First-principles data

We ran PBEsol on V(Hf)⁰ in hexagonal Ca2 Hf1 Ir3 [P6_3/mmc, no. 194] (36-atom cell, chemical potentials of the pure elements) and found that its ΔEf is 3.62 eV.
We ran PET-OMat-S (machine-learned potential) on S(Se)⁰ (site 2 of 3) in trigonal Hf2 S5 Se3 Ta2 [P3m1, no. 156] (36-atom cell, chemical potentials of the pure elements) (remark: doubtful: it includes the strain energy of another functional's geometry) and found that its ΔEf is -0.49 eV.
We ran mBEEF on V(Tl)⁰ in rhombohedral Cs1 O2 Tl1 [R-3m, no. 166] (28-atom cell, chemical potentials of the pure elements) (remark: doubtful: it includes the strain energy of another functional's geometry) and found that its ΔEf is 5.45 eV.
When V(O)⁰ (site 3 of 8) in monoclinic O8 Si1 Ti3 [Cm, no. 8] (36-atom cell, chemical potentials of the pure elements) is calculated with r2SCAN+rVV10 (remark: doubtful: it includes the strain energy of another functional's geometry), the ΔEf is 6.19 eV.
We ran PET-OMat-S (machine-learned potential) on V(Ni)⁰ (site 2 of 3) in orthorhombic Fe1 Ni5 Pt2 [Cmmm, no. 65] (32-atom cell, chemical potentials of the pure elements) and found that its ΔEf is 1.47 eV.
When a neutral W vacancy (site 2 of 2) in Hf2ZrW3C6 [C2/m] (24-atom cell, from the pure elements) is calculated with PET-OMat-S (machine-learned potential), the ΔEf is 3.39 eV.
We ran LAK on a neutral O interstitial in ScIn2GaO6 [Cm] (30-atom cell, from the pure elements) (remark: doubtful: it includes the strain energy of another functional's geometry) and found that its ΔEf is 1.29 eV.
When V(S)⁰ (next to 3 Sn) in rhombohedral S4 Se4 Sn3 W1 [R3m, no. 160] (48-atom cell, chemical potentials of the pure elements) is calculated with rev-vdW-DF2 (remark: doubtful: it includes the strain energy of another functional's geometry), the ΔEf is 0.02 eV.
We ran r2SCAN on V(Al)⁰ (site 2 of 6) in trigonal Al3 P1 Sb2 [P3m1, no. 156] (36-atom cell, chemical potentials of the pure elements) and found that its ΔEf is 3.97 eV.
We ran mBEEF on a neutral Al vacancy (5-fold site) in SrMgAgAl2 [Imm2] (25-atom cell, from the pure elements) (remark: doubtful: it includes the strain energy of another functional's geometry) and found that its ΔEf is 1.11 eV.
When Ir(Pu)⁰ in cubic Ir2 Pu1 [Fd-3m, no. 227] (supercell size: 24 atoms, chemical potential limit: Pu-rich) is calculated with LDA (remark: doubtful: it includes the strain energy of another functional's geometry), the ΔEf is 4.02 eV.
We ran MS2 on V(Pb)⁰ (site 1 of 3) in monoclinic Mg2 Pb3 S3 Se2 [Cm, no. 8] (30-atom cell, chemical potentials of the pure elements) (remark: doubtful: it includes the strain energy of another functional's geometry) and found that its ΔEf is 2.15 eV.
We ran PBEsol on a neutral Ca vacancy in Ca2Au3Zn4Sn [P-4m2] (30-atom cell, from the pure elements) and found that its ΔEf is 3.09 eV.
When a neutral B interstitial in Mg14NiSn [P-6m2] (32-atom cell, from the pure elements) is calculated with PET-OMat-S (machine-learned potential), the ΔEf is 0.87 eV.
When Cu(Al)⁰ in orthorhombic Ag1 Al2 Cu2 Pt3 [Pmmm, no. 47] (32-atom cell, chemical potentials of the pure elements) is calculated with HSE06 (remark: doubtful: it includes the strain energy of another functional's geometry), the ΔEf is 1.45 eV.
When V(La)⁰ (7-fold site) in hexagonal La5 Pb3 Sb1 [P6_3/mcm, no. 193] (36-atom cell, chemical potentials of the pure elements) is calculated with PBEsol, the ΔEf is 2.65 eV.
We ran r2SCAN on V(Sn)⁰ in orthorhombic Ag2 Si1 Sn1 Te4 [Fmm2, no. 42] (32-atom cell, chemical potentials of the pure elements) and found that its ΔEf is 0.86 eV.
We ran HSE06 on Cd(Mg)⁰ in trigonal Cd5 Mg1 S6 [P3m1, no. 156] (48-atom cell, chemical potentials of the pure elements) (remark: doubtful: it includes the strain energy of another functional's geometry) and found that its ΔEf is 1.55 eV.
We ran PBEsol on V(N)⁰ (site 8 of 8) in monoclinic Ga3 In3 N8 Sc2 [Cm, no. 8] (32-atom cell, chemical potentials of the pure elements) and found that its ΔEf is 2.50 eV.
When In(Ga)⁰ (site 2 of 4) in rhombohedral Ga1 In1 P2 [R3m, no. 160] (48-atom cell, chemical potentials of the pure elements) is calculated with PBEsol, the ΔEf is 0.27 eV.
We ran PBEsol on a neutral Sb vacancy in Ti5TaSb2 [P-4m2] (32-atom cell, from the pure elements) and found that its ΔEf is 4.48 eV.
When V(I)⁰ (2-fold site) in monoclinic Br1 I2 P1 Zn3 [Pm, no. 6] (28-atom cell, chemical potentials of the pure elements) is calculated with r2SCAN, the ΔEf is 3.09 eV.
We ran r2SCAN on a neutral W vacancy (site 1 of 2) in Nb2W2MoC5 [P3m1] (40-atom cell, from the pure elements) and found that its ΔEf is 5.87 eV.
When a neutral Li interstitial in LiIrPb2O6 [R3] (30-atom cell, from the pure elements) is calculated with r2SCAN, the ΔEf is -2.34 eV.